Computed values

MnPd4Pt4 (I4/mmm) by r2SCAN => shear modulus 69.3 GPa, E-modulus 187 GPa, Poisson's ratio ν 0.35, density 15.5 g/cm³, bulk modulus under hydrostatic loading 207 GPa, AU 1.0